DFT results

r²SCAN and HSE06 predicts that RbCuF3 [I4/mcm, No. 140] has a clamped-ion dielectric permittivity ε(∞) of 2.41, a lattice contribution to the permittivity ε_latt of 3.64, a n of 1.55, a birefringence Δn of 0.036, a reflectance in the transparent region below the gap of 0.047 and an electronic polarisability of 5.42 Å³ per formula unit.